## zincblende GaAs (space group F4̄3m), B_{Ga}-V_{Ga} complex, charge 0, spin 3/2, about Cs symmetry, nucleus: As with 4 Ga at 2.45 to 2.47 Å, 7.27 Å from the atom with the most spin, mean of 2 alike
r2SCAN on HSE06 geometries results
remark: the ground state is unsure; the isotropic part lacks core polarization; in a test radical the isotropic part was over 25% off the all-electron value
isotropic hyperfine coupling to arsenic-75: 12.7 MHz
b(⁷⁵As) (anisotropic hf term, A∥ = a + 2b): 5.57 MHz

## wurtzite GaN (space group P63mc), As on N's site next to Be on Ga's site, charge 0, spin 1/2, about Cs symmetry, nucleus: As with 1 Be at 2.28 Å and 3 Ga at 2.29 to 2.30 Å, part of the defect and with the most spin
DD-PBE0 on HSE06 geometries results
remark: the isotropic part lacks core polarization
isotropic hyperfine coupling to arsenic-75: 179 MHz
b(⁷⁵As) (anisotropic hf term, A∥ = a + 2b): 190 MHz

## quartz (SiO₂) (space group P3₂21), As_{Si}-Ga_{Si} complex, charge -1, spin 1/2, about C1 symmetry, nucleus: As with 4 O at 1.69 to 1.88 Å, part of the defect and with the most spin
r2SCAN on HSE06 geometries results
remark: this charge is never the stable one; the isotropic part lacks core polarization; in a test radical the isotropic part was over 25% off the all-electron value
isotropic hyperfine coupling to arsenic-75: 3936 MHz
b(⁷⁵As) (anisotropic hf term, A∥ = a + 2b): 85.9 MHz